Calculated properties

Task: estimate the DFT (r2SCAN) result for cubic TaZr$_7$ (Fm-3m, no. 225).
Answer: R at λ = 450 nm 53 %, R at λ = 550 nm 54 %, R at λ = 633 nm 60 % and R at λ = 650 nm 61 %

Task: estimate the DFT (r2SCAN) result for monoclinic Al$_4$Cu$_2$La$_3$ (C2/m, no. 12).
Answer: R at λ = 450 nm 57 %, R at λ = 550 nm 57 %, R at λ = 633 nm 58 % and R at λ = 650 nm 58 %

Q: What does DFT (r2SCAN) give for orthorhombic InAuCa (Pnma, no. 62)?
A: The R at λ = 450 nm is 59 %, the R at λ = 550 nm is 57 %, the R at λ = 633 nm is 50 % and the R at λ = 650 nm is 49 %.

Q: What does DFT (r2SCAN) give for monoclinic Mo$_4$V$_5$Ti$_2$ (C2/m, no. 12)?
A: The R at λ = 450 nm is 55 %, the R at λ = 550 nm is 59 %, the R at λ = 633 nm is 61 % and the R at λ = 650 nm is 61 %.

Task: estimate the r²SCAN+rVV10 result for cubic MgSr$_3$O (Pm-3m, no. 221).
Answer: R at λ = 450 nm 45 %, R at λ = 550 nm 36 %, R at λ = 633 nm 37 % and R at λ = 650 nm 37 %

Task: estimate the r²SCAN+rVV10 result for hexagonal BiCuCa (P6$_3$/mmc, no. 194).
Answer: R at λ = 450 nm 54 %, R at λ = 550 nm 59 %, R at λ = 633 nm 55 % and R at λ = 650 nm 55 %

Task: estimate the DFT (r2SCAN) result for cubic Al$_{28}$Ti (I-43m, no. 217).
Answer: R at λ = 450 nm 88 %, R at λ = 550 nm 87 %, R at λ = 633 nm 87 % and R at λ = 650 nm 87 %

Q: What does DFT (r2SCAN) give for tetragonal AuIr$_3$La$_2$Ge$_4$ (P-4m2, no. 115)?
A: The R at λ = 450 nm is 39 %, the R at λ = 550 nm is 43 %, the R at λ = 633 nm is 48 % and the R at λ = 650 nm is 49 %.

Task: estimate the DFT (r2SCAN) result for monoclinic RhZr$_4$Sc (C2/m, no. 12).
Answer: R at λ = 450 nm 55 %, R at λ = 550 nm 57 %, R at λ = 633 nm 60 % and R at λ = 650 nm 60 %

Task: estimate the DFT (r2SCAN) result for Sr2AuZn2 (Amm2).
Answer: R at λ = 450 nm 47 %, R at λ = 550 nm 54 %, R at λ = 633 nm 60 % and R at λ = 650 nm 61 %

Task: estimate the DFT (r2SCAN) result for AgAu2Bi (P4/mmm).
Answer: R at λ = 450 nm 62 %, R at λ = 550 nm 64 %, R at λ = 633 nm 64 % and R at λ = 650 nm 64 %

Task: estimate the DFT (r2SCAN) result for Y3Al (Immm).
Answer: R at λ = 450 nm 55 %, R at λ = 550 nm 54 %, R at λ = 633 nm 52 % and R at λ = 650 nm 52 %